Computed values

Formula, Space group, System, experiment, Theory, Remark, Result
hcp chromium, -, -, -, r²SCAN, -, DOS near E_F (about ±0.2 eV) 1.249 states/eV per atom; ⟨v_F⟩ 3.664 10⁵ m/s
S5SbTa, "I4mm, tetragonal", -, -, SevenNet-0 (machine-learned potential), without LO-TO splitting, highest Γ-point phonon frequency 454 cm^-1
Be2BiI, P3m1, -, -, PBE+D3(BJ), -, theoretical energy gap 0.00 eV
B2CuNaTe4, "I422, tetragonal", -, -, PET-OMat-S (machine-learned potential), -, lowest zone-centre optic mode frequency (negative when imaginary) -87.86 cm^-1
Hf6N7Zr, "C2/m, monoclinic", +2.4% biaxial strain parallel to (001), -, PET-OMat-S (machine-learned potential), -, mean atomic volume 12.1 A^3/atom
C2SiV, "P3m1, trigonal", -, -, PET-MAD-S 1.6 (machine-learned potential), -, mean atomic volume 10.9 A^3/atom
NiPd2PtSi4, "Pm, monoclinic", -, -, GGA-PBE, -, DOS near E_F (about ±0.2 eV) 0.277 states/eV per atom
MgCdNF, P3m1, at 6 GPa, -, HSE, -, theoretical lowest direct bandgap 0.251 eV
In2SbAs, P-4m2, -, -, GGA-PBE, -, mean atomic volume 32.9 A^3/atom
NbO5Ta, "Pmm2, orthorhombic", -2% biaxial strain parallel to (100), -, HSE06@PBE, -, theoretical energy gap 3.74 eV
As5In8P3, "P2, monoclinic", -, -, r²SCAN, -, formation enthalpy -0.38 eV/atom
HfNBr, Pmmn, at 6 GPa, -, PBE0@PBE, -, theoretical lowest direct bandgap 3.952 eV
N2Ni3Pd3Zn2, "P4mm, tetragonal", -, -, AM05, -, DOS near E_F (about ±0.2 eV) 0.606 states/eV per atom
Ge3Si5, "P-43m, cubic", at 1.5 GPa, -, GGA-PBEsol, -, mean atomic volume 20.6 A^3/atom
SnMgSe2, R-3m, -, -, PET-OMat-S (machine-learned potential), -, formation enthalpy -0.79 eV/atom
AgBiO2, "R-3m, rhombohedral", -, -, SevenNet-0 (machine-learned potential), without LO-TO splitting, highest Γ-point phonon frequency 464 cm^-1
SnSi5, C2/m, -, -, DFT-LDA, -, lattice parameter a 13.11 angstrom; cell parameter along the b axis 3.947 angstrom; lattice parameter c 11.19 angstrom; crystal density 3.288 g/cm3; avg. NN distance r_NN 2.370 angstrom; conventional unit-cell parameter β 115.3 deg
Se5Te3W4, "Pm, monoclinic", -, -, PET-OMat-S+D3(BJ) (machine-learned potential), -, mean atomic volume 21.9 A^3/atom
AgAu, "P4/mmm, tetragonal", -, -, CHGNet 0.3.0 (machine-learned potential), -, mean atomic volume 18.0 A^3/atom
BaS2, Cmmm, -, -, GW (G0W0@PBE), -, theoretical lowest direct bandgap 2.814 eV
rock-salt AgCl, Fm-3m, -, band gap 3.2 eV (298 K), GW (G0W0@PBEsol), -, theoretical energy gap 2.10 eV
CdCl8K6, "Fm-3m, cubic", -, -, GGA-PBE, -, CBM effective mass 0.59 m₀
GeO6OsSr2, "Fm-3m, cubic", -, -, DFT-LDA, -, DOS near E_F (about ±0.2 eV) 0.611 states/eV per atom; maximum atom-resolved spin moment 0.000 μ_B
Fe3Ru3S8, "R-3m, rhombohedral", -, -, MACE-MPA-0 (machine-learned potential), without LO-TO splitting, highest Γ-point phonon frequency 328 cm^-1